Task: estimate the HSE06+D3 result for ScSb3Te6 (space group #12).
Answer: computed Eg^dir 0.48 eV, density 6.50 g/cm3 and ΔE vs. competing phases 30 meV/atom

Q: What does r2SCAN give for the (001) surface plane of Ni4O5 (space group #87)?
A: The vacuum work function is 5.10 eV.

Task: estimate the HSE06+D3 result for KGaSe2 (space group #119).
Answer: net spin moment 0.00 μ_B/atom

Q: What does r2SCAN give for Sc10Ti4N15 (space group C2/m)?
A: The formation enthalpy is -2.02 eV atom⁻¹.

Task: estimate the r²SCAN with independent particles and r²SCANh's gap, at long wavelengths result for Ca7(CN2)3F8 (space group C2/m) (gap: own, wavelength: 589, thickness: 500).
Answer: long-wavelength refractive index (IPA) 1.67 and zero-frequency birefringence at the independent-particle level 0.313

Q: What does r2SCAN give for Hf2NbHgB4 (space group #156)?
A: The formation enthalpy is -0.77 eV atom⁻¹.

Q: What does HSE06 give for delafossite cuprous ferrite (temperature: 300)?
A: The 4-phonon scattering normalised by total scattering for heat-transporting modes at 300 K (phonon Boltzmann equation, HSE06 hybrid DFT) is 10.7 % and the phonon mean free path at 50% cumulative lattice thermal conductivity at 300 K (BTE, HSE06) is 119.4 nm.

Task: estimate the r²SCAN+rVV10 result for the (11-2) surface plane of ReTcSe2S2 (space group #2).
Answer: surface formation energy 0.71 J/m²

Task: estimate the r2SCAN result for BaB4O7 (space group R32).
Answer: net spin moment 0.00 μ_B/atom

Task: estimate the r2SCAN result for Pb3MoO6 (space group #2).
Answer: average volume per atom 18.2 A^3/atom

Q: What does Boltzmann equation in r²SCAN+U give for Nd3Ni2Sb3O14 (space group #5) (temperature: 300)?
A: The mean relative phonon linewidth at 300 K (r2SCAN+U) is 2.3 % and the off-diagonal share of the phonon thermal conductivity at 300 K in an r2SCAN+U BTE calculation is 9.73 %.

Q: What does r2SCAN give for Ca2Hf3O8 (space group #166)?
A: The density is 6.71 g/cm3, the ΔE vs. competing phases is 78 meV/atom and the crystal binding energy relative to isolated atoms is 7.15 eV atom⁻¹.

Task: estimate the r²SCAN+rVV10 result for Li3SrNiBi5 (space group P4/nmm).
Answer: computed band gap Eg 0.00 eV

Task: estimate the r2SCAN result for the (100) surface plane of PbNd2S4 (space group #122) (remark: 4f levels left out).
Answer: ionization potential 5.05 eV

Task: estimate the r²SCAN0 result for lanthanum(III) tungstate (space group #21).
Answer: formation enthalpy -2.69 eV atom⁻¹
Experimentally, La2W3O12 (C2/c) has a formation enthalpy of -4540 kJ/mol.

Q: What does r2SCAN give for the (01-12) surface of Tl3InSb2Te2Se4 (space group P-3m1)?
A: The surface formation energy is 0.25 J/m².

Q: What does r2SCAN give for TiTa5B12 (space group #166)?
A: The formation enthalpy is -0.77 eV atom⁻¹.

Task: estimate the r²SCAN, intrinsic part, bands filled at 300 K result for hexagonal PtPb.
Answer: intrinsic spin Hall conductivity calculated with r²SCAN 478 ħ/e S/cm and r²SCAN intrinsic SHC for a spin current polarized along its flow direction 282 ħ/e S/cm

Task: estimate the r²SCANh result for Ca2Hg2Ti3GeO12 (space group #14).
Answer: computed band gap Eg 3.48 eV

Task: estimate the r²SCAN+rVV10 result for KSb2Se4 (space group P-1).
Answer: net spin moment 0.00 μ_B/atom

Q: What does G₀W₀@PBEsol give for LiHf4S7 (space group #160) (start: PBEsol)?
A: The electron lifetime at 2 eV (G0W0 on PBEsol) is 4.2 fs, the PBEsol+G₀W₀ inelastic mean free path (IMFP) of 2 eV electrons is 1.6 nm, the τh at 2 eV (G₀W₀, PBEsol starting point) is 16.6 fs, the PBEsol+G₀W₀ inelastic mean free path (IMFP) of 2 eV holes is 5.3 nm and the PBEsol+G₀W₀ inelastic mean free path (IMFP) of 5 eV electrons is 0.7 nm.

Q: What does r²SCAN+rVV10 give for CaTiCl6 (space group #148)?
A: The modulus of rigidity (G) is 16 GPa and the Young's modulus of elasticity is 39 GPa.

Q: What does r²SCAN, with independent particles give for Nb4SiSb2 (space group #140) (gap: HSE06)?
A: The thickness needed to block 193 nm light to OD 3 is 44 nm, the film refractive index at 193 nm is 1.87 and the film extinction coefficient at 193 nm is 2.40.

Task: estimate the r2SCAN result for PdGaO2 (space group #194).
Answer: ρ(300 K) 5.8 uOhm cm